HSE06 ΔSCF on r²SCAN geometries predicts that Al on the Ti site in tetragonal strontium titanium oxide (I4/mcm, tetragonal) (charge -1, atom: O with 1 Ti at 1.92 Å, 1 Al at 1.93 Å and 4 Sr at 2.69 to 2.77 Å, 1.9 Å from the defect) (remark: such values missed their lab check) has an O 1s XPS chemical shift vs. the equivalent site in the defect-free crystal of -0.08 eV and an O 1s core-level shift with respect to the site-averaged pristine bulk value of -0.07 eV.

LAK ΔSCF on r²SCAN geometries predicts that an O atom (neighbours In at 2.03 Å (which has 5 O), In at 2.09 Å (6 O), In at 2.16 Å (4 O); 3.35 Å from the defect) at an O vacancy (charge 0; the missing O was bonded to 3 In and 1 Ga; nearest metals In at 1.7 Å, Ga at 1.8 Å, In at 2.4 Å, In at 2.6 Å and Zn at 3.3 Å) in low-density a-InGaZnO$_{4}$ (ρ = 5.53 g/cm³) (remark: not checked against measurements; a learned potential made the glass) has a XPS chemical shift ΔE$_{b}$ of the O 1s level relative to its mean in the defect-free film of -1.06 eV.

PBEsol ΔSCF on HSE06 geometries predicts that the mean line of the regular O atoms inside the amorphous ZrO2 in a stack of (001) silicon with ZrO$_{2}$ over an interlayer of SiO$_{2}$ (remark: one small model of the interface; includes this model's interface dipole) has an O 1s photoelectron peak shift in binding energy, zeroed at the mean line within the amorphous SiO$_{2}$ film on the channel's upper side of -1.51 eV.

r²SCAN ΔSCF on r²SCAN+rVV10 geometries gives an O atom (in CO2; bonded to C) of reacted CO2 (turned into C2H3O2 (with CH3 from the slab, on Si)) on fully CH$_{3}$-functionalized Si(111), one CH$_{3}$ per top-layer atom (coverage 0.87 per nm²) (remark: not checked against measurements; other products may be lower; less sure, as electrons probably drifted into a level that the hole pulls down) an O 1s BE shift (reference: O attached to C in CO$_{2}$ vapor) of -5.68 eV and an O 1s BE shift due to final-state effects, referenced to O bound to C in CO$_{2}$ vapor of -3.03 eV.

r²SCAN ΔSCF on HSE06 geometries predicts that an O atom (bonded to 2 Si at 1.61 to 1.64 Å with an angle of 152°; 2.1 Å from the defect's centre; 0.9 Å into the amorphous SiO2 from the interface) at an O vacancy (charge 0; 0.3 Å into the Si from the interface) in a stack of (001)Si/SiO$_{2}$ structure (remark: atoms' shifts narrowly missed their lab check; one small model of the interface) has a defect-induced shift in the O 1s binding energy of the same atom of -0.13 eV.

PBEsol ΔSCF on r²SCAN+rVV10 geometries gives an O atom (bonded to C; O-C 1.16 Å; one of 2 alike) of intact adsorbed Ni(CO)4 on bare (110) face of NiAl (coverage 1.08 per nm²) (remark: not checked against measurements; partly dissociated, with a bond stretched by over 18%; at best metastable, as a reacted form is lower) an O 1s core-electron binding energy shift (ΔCEBE) relative to O bound to C in an isolated Ni(CO)$_{4}$ molecule once the adsorbate-free substrate's work function is added of -3.73 eV.

HSE06 ΔSCF on r²SCAN geometries gives Au on the Al site in sapphire (aluminium oxide) (charge +2, atom: O with 3 Al at 1.88 to 2.01 Å and 1 Au at 1.98 Å, 2.0 Å from the defect) (remark: such values missed their lab check) a ΔBE(O 1s) vs. defect-free bulk of 1.44 eV.

HSE06 ΔSCF on r²SCAN+rVV10 geometries predicts that an O atom (in a molecule with no bond to the surface; bonded to H and S; donating an H bond to O) of intact adsorbed MeSO3H on amorphous SiO$_{2}$ bearing 4.1 OH groups per square nanometer (coverage 0.69 per nm²) (remark: not checked against measurements; one small patch, and a learned potential made the glass; the surface is metastable, as it has a lower form) has a core-level O 1s binding-energy shift (relative to O bonded to H and S in gaseous MeSO3H) of -1.15 eV.

HSE06 ΔSCF on r²SCAN geometries predicts that a hydroxyl's O at interstitial H (charge -1; with two electrons trapped on metals) in amorphous Ga-Zn oxide (Ga:Zn = 1:2) (remark: a learned potential made the glass; without the cell's charged background, about 0.2 eV higher per unit of positive charge; some sites may ionize in a larger cell; some sites include a lasting rearrangement of the glass; most sites are probably less stable than at charge +1) has an avg. ΔBE(O 1s) (8 sites, vs. mean O BE of the defect-free film) of 0.79 eV, an O 1s BE shift vs. the defect-free film's O mean (lowest of 8 sites) of -0.01 eV and an O 1s core-level binding energy shift relative to the O average in the defect-free film (maximum over 8 sites) of 1.59 eV.

HSE06 ΔSCF on r²SCAN geometries gives a complex of an O vacancy and a H interstitial in ordered Hf$_{0.5}$Zr$_{0.5}$O$_{2}$ (Pc, monoclinic) (polar orthorhombic phase, Hf and Zr in alternate (001) planes, charge -1, on the O site with 2 Hf at 2.13 to 2.25 Å and 2 Zr at 2.13 to 2.26 Å, atom: O with 1 Hf at 2.10 Å and 2 Zr at 2.14 to 2.15 Å, 4.2 Å from the defect) (remark: such values missed their lab check) an O 1s XPS chemical shift vs. the equivalent site in the defect-free crystal of -0.44 eV and an O 1s core-level shift with respect to the site-averaged pristine bulk value of -0.68 eV.

LAK ΔSCF on r²SCAN geometries predicts that an O atom (neighbours Ga at 1.88 Å (which has 4 O), In at 2.06 Å (5 O), In at 2.19 Å (6 O)) in a-In–Ga–Zn–O with cation ratio In:Ga:Zn = 1:1:2 (defect-free, quenched sample 2) (remark: not checked against measurements; a learned potential made the glass) has a XPS chemical shift ΔE$_{b}$ of the O 1s level relative to its mean in the defect-free film of 0.16 eV.

r²SCAN ΔSCF predicts that an O atom (neighbours Ga at 1.82 Å (which has 4 O), Zn at 1.88 Å (4 O), In at 2.13 Å (6 O)) in a-In–Ga–Zn–O with cation ratio In:Ga:Zn = 2:1:2 (defect-free, quenched sample 2) (remark: not checked against measurements; a learned potential made the glass) has a XPS chemical shift ΔE$_{b}$ of the O 1s level relative to its mean in the defect-free film of 0.32 eV.